DFT results

C15 YPt₂
functional: PBEsol
density ρ: 14.56 g/cc
mean nearest-neighbour (NN) spacing: 2.838 Å
lattice constant a: 7.590 Å
average distance from the Y site to its 16 nearest neighbors: 3.182 Å
experiment: a = 7.607 Å (C15 Cu2Mg type)

ordered RuGe₀.₅Si₀.₅ in Pmn2₁
functional: PBE
density ρ: 8.770 g/cc
mean nearest-neighbour (NN) spacing: 2.476 Å
lattice constant a: 3.018 Å
b-axis length: 5.905 Å
c-axis length: 6.435 Å
average distance from the Ru site to its 10 nearest neighbors: 2.687 Å

BaPbZrHfO₆ in P4mm
functional: PBE
density ρ: 7.962 g/cc
mean nearest-neighbour (NN) spacing: 2.221 Å
lattice constant a: 4.190 Å
c-axis length: 8.436 Å
first-shell ⟨d⟩ at the Hf site: 2.044 Å

ordered Cd₀.₂₅Hg₀.₇₅Te in P-4m2
functional: PBEsol
density ρ: 7.356 g/cc
mean nearest-neighbour (NN) spacing: 2.819 Å
lattice constant a: 4.621 Å
c-axis length: 12.94 Å
average distance from the Hg site to its 4 nearest neighbors: 2.823 Å

MgZn2Se3 in Immm
functional: PBEsol
density ρ: 5.708 g/cc
mean nearest-neighbour (NN) spacing: 2.634 Å
lattice constant a: 3.769 Å
b-axis length: 5.345 Å
c-axis length: 11.32 Å
average distance from the Zn site to its 6 nearest neighbors: 2.652 Å

Pt₂Te₂SeS in P3m1
functional: PBE+D3(BJ)
density ρ: 9.992 g/cc
mean nearest-neighbour (NN) spacing: 2.577 Å
lattice constant a: 3.879 Å
c-axis length: 9.648 Å
average distance from the Pt site to its 6 nearest neighbors: 2.594 Å

ordered Hf₀.₂₅Zr₀.₇₅Se₂ in P-42m
functional: PBE
density ρ: 6.221 g/cc
mean nearest-neighbour (NN) spacing: 2.684 Å
lattice constant a: 6.608 Å
c-axis length: 6.626 Å
average distance from the Se site to its 2 nearest neighbors: 2.757 Å

NbSi₂C₂Sn in Imm2, at 3 GPa
functional: r2SCAN
density ρ: 5.571 g/cc
mean nearest-neighbour (NN) spacing: 2.041 Å
average distance from the Nb site to its 2 nearest neighbors: 2.689 Å